Computed values

At the PET-OMat-S (machine-learned potential) level, C7Si4Ti3 (R3m) (-1% biaxial strain in the (10-10) plane) shows a strain energy of 2.850 meV atom⁻¹ and a mean in-plane stress (negative in compression) of -3.986 GPa.
At the r2SCAN level, NaSbSe2 (R-3m) shows an average volume per atom of 25.8 Å^3/atom.
At the PBEsol level, Ga3InS4Te2 (Cm) shows a bulk modulus K of 24 GPa.
At the PBEsol level, F6Ga2Pd (Fm-3m) shows a Poisson's ratio (Voigt–Reuss–Hill average) of 0.373, a speed of sound (longitudinal, polycrystalline) of 2.789 km s⁻¹, a polycrystalline transverse sound velocity of 1.255 km s⁻¹ and a Debye temperature (elastic) of 170.8 K.